Within r2SCAN+rVV10//rev-vdW-DF2, the OH adlayer on the Si/Ti-terminated C54-TiSi2(131) surface (a < b < c) (slab cell with a surface area of 1.11 nm²) (remark: not checked against measurements) is found to have an average formation energy per adsorbate at a coverage of 0.9 nm⁻², relative to gas-phase H2O and H2 of -1.55 eV, an average formation energy per adsorbate at a coverage of 2.7 nm⁻², relative to gas-phase H2O and H2 of -1.55 eV, an average formation energy per adsorbate at a coverage of 5.4 nm⁻², relative to gas-phase H2O and H2 of -1.35 eV, an average formation energy per adsorbate at a coverage of 8.1 nm⁻², relative to gas-phase H2O and H2 of -1.25 eV and an average formation energy per adsorbate at a coverage of 10.9 nm⁻², relative to gas-phase H2O and H2 of -1.16 eV.
a layer of Br adatoms on ScSi(010) with Sc/Si termination (c < a < b setting) (slab cell with a surface area of 1.16 nm²) was studied in rev-vdW-DF2 (remark: not checked against measurements; at best metastable in rev-vdW-DF2; the program warned about an electronic state), where its E_f per adsorbate at 9.5 nm⁻² (average, referenced to Br2(g)) equals -2.11 eV.
the CN(ads) layer on MoSi2(110) (tetragonal phase, Mo/Si-term.) (slab cell with a surface area of 1.25 nm²) was studied in r2SCAN+rVV10//rev-vdW-DF2 (remark: not checked against measurements; at best metastable in rev-vdW-DF2; a forced packing, past saturation), where its mean energy of formation per adspecies at a surface density of 16.8 nm⁻², relative to CH4(g), NH3(g) and H2(g) equals 4.81 eV.
Within r2SCAN+rVV10//rev-vdW-DF2, the CH3CH(CH2)CH3 adlayer on the Al-terminated Al3Ti(110) surface (slab cell with a surface area of 1.4 nm²) (remark: not checked against measurements; lies above a mixture of thinner and denser layers in rev-vdW-DF2) is found to have an average formation energy per adsorbate at a coverage of 1.4 nm⁻², relative to gas-phase CH4 and H2 of 2.59 eV and an average formation energy per adsorbate at a coverage of 2.1 nm⁻², relative to gas-phase CH4 and H2 of 2.58 eV.
Within RPBE//rev-vdW-DF2, Si adatom overlayer on Ir(211) (slab cell with a surface area of 1.09 nm²) is found to have an average formation energy per adsorbate at a coverage of 12.8 nm⁻², relative to gas-phase SiH4 and H2 of -1.01 eV.
Within RPBE//rev-vdW-DF2, an adlayer of dmap on Ni-terminated δ-Ni2Si(100) (axes b < a < c) (1.57 nm² cell, dmap: 1-dimethylamino-2-propoxide) (remark: not checked against measurements; a forced packing, past saturation) is found to have a mean formation energy per adsorbate at 3.8 per nm², referenced to CH4(g), H2O(g), NH3(g) and H2(g) of 6.91 eV.
Within r2SCAN+rVV10//rev-vdW-DF2, an adlayer of atomic H on Si-terminated tetragonal WSi2(112) (1.24 nm² cell) (remark: not checked against measurements; the surface itself rearranges; may be far too high, as forms that rebuild the surface were set aside) is found to have an E_f per adsorbate at 23.3 nm⁻² (average, referenced to H2(g)) of -0.08 eV.
Within optB88-vdW//rev-vdW-DF2, an adlayer of CH on Hf/N-terminated HfN(100) (1.03 nm² cell) (remark: not checked against measurements; lies above a mixture of thinner and denser layers in rev-vdW-DF2; the program warned about an electronic state) is found to have an average formation energy per adsorbate at a coverage of 3.9 nm⁻², relative to gas-phase CH4 and H2 of 1.98 eV.
Within optB88-vdW//rev-vdW-DF2, an adlayer of atomic I on Si/Ti-terminated Ti5Si3(0001) (1.44 nm² cell) (remark: not checked against measurements; its magnetic state may differ from rev-vdW-DF2's) is found to have an E_f per adsorbate at 4.2 nm⁻² (average, referenced to I2(g)) of -2.11 eV, an E_f per adsorbate at 6.3 nm⁻² (average, referenced to I2(g)) of -1.79 eV, an E_f per adsorbate at 7.6 nm⁻² (average, referenced to I2(g)) of -1.48 eV and an E_f per adsorbate at 9.0 nm⁻² (average, referenced to I2(g)) of -1.20 eV.
layer of N adatoms on the (110) surface of IrAl with mixed Al-Ir termination (slab cell with a surface area of 1.02 nm²) was studied in rev-vdW-DF2 (remark: not checked against measurements; the surface itself rearranges; at best metastable in rev-vdW-DF2), where its E_f per adsorbate at 13.7 nm⁻² (average, referenced to N2(g)) equals 0.60 eV.
an adlayer of Cp on W(110) (1.78 nm² cell) was studied in optB88-vdW//rev-vdW-DF2 (remark: not checked against measurements; a forced packing, past saturation), where its average formation energy per adsorbate at a coverage of 4.5 nm⁻², relative to gas-phase CH4 and H2 equals 4.61 eV.
an adlayer of NH2 on Al-terminated RuAl(100) (1.07 nm² cell) was studied in rev-vdW-DF2 (remark: not checked against measurements; the surface itself rearranges), where its average formation energy per adsorbate at a coverage of 9.3 nm⁻², relative to gas-phase NH3 and H2 equals -0.82 eV, its average formation energy per adsorbate at a coverage of 11.2 nm⁻², relative to gas-phase NH3 and H2 equals -0.71 eV, its average formation energy per adsorbate at a coverage of 13.0 nm⁻², relative to gas-phase NH3 and H2 equals -0.42 eV and its average formation energy per adsorbate at a coverage of 14.0 nm⁻², relative to gas-phase NH3 and H2 equals -0.26 eV.